Computed values

At the optB88-vdW//rev-vdW-DF2 level, MgZn2-type TiZn2 (remark: only collinear orders in a small cell were searched) shows a net magnetic moment per f.u. of 1.17 μB and a maximum local moment m_max of 1.04 μB.
According to rev-vdW-DF2, TiF2 (Fm-3m) (remark: open d shells are described poorly without a U; only collinear orders in a small cell were searched) has a net magnetic moment per f.u. of 2 μB and a maximum local moment m_max of 1.82 μB.